Computed values

Q: What does PBEsol+DMFT give for ScPdSi (P-62m)?
A: The largest persistent d-electron local moment in the paramagnet is 0.020 Bohr magnetons, the maximum short-time (τ = 0) d-shell moment is 0.778 Bohr magnetons and the quasiparticle mass renormalization is 1.012.